First-principles data

compound; space group; functional; result
Ca3MgMnO6; R-3c; r²SCAN+U; "elastic tensor component C11 238 GPa; elastic tensor component C12 87.6 GPa; elastic tensor component C13 57.3 GPa; elastic tensor component C33 321 GPa; elastic tensor component C44 76.5 GPa; elastic tensor component C14 9.0 GPa"
Li2(UO2)3(P2O7)2; P-1; r²SCAN; "elastic tensor component C45 10.6 GPa; elastic tensor component C46 -6.9 GPa; elastic tensor component C56 -6.0 GPa"
Nd2CuO4; Cmce; r²SCAN; "elastic tensor component C11 248 GPa; elastic tensor component C12 102 GPa; elastic tensor component C13 104 GPa; elastic tensor component C22 277 GPa; elastic tensor component C23 110 GPa; elastic tensor component C33 177 GPa"
BaRhAl9; P63/mmc; r²SCAN; "elastic tensor component C11 98.4 GPa; elastic tensor component C12 51.5 GPa; elastic tensor component C13 60.0 GPa; elastic tensor component C33 175 GPa; elastic tensor component C44 57.0 GPa"
Hf2ZnP; P21/m; r²SCAN; elastic tensor component C46 30.2 GPa
HfPd4Pt3; Immm; r²SCAN; "elastic tensor component C44 95.6 GPa; elastic tensor component C55 114 GPa; elastic tensor component C66 102 GPa"
ScZrGe4; Amm2; r²SCAN; "elastic tensor component C11 219 GPa; elastic tensor component C12 71.3 GPa; elastic tensor component C13 56.8 GPa; elastic tensor component C22 188 GPa; elastic tensor component C23 57.9 GPa; elastic tensor component C33 137 GPa"
ZrRhCu; Cmcm; r²SCAN; "elastic tensor component C11 235 GPa; elastic tensor component C12 134 GPa; elastic tensor component C13 143 GPa; elastic tensor component C22 223 GPa; elastic tensor component C23 131 GPa; elastic tensor component C33 240 GPa"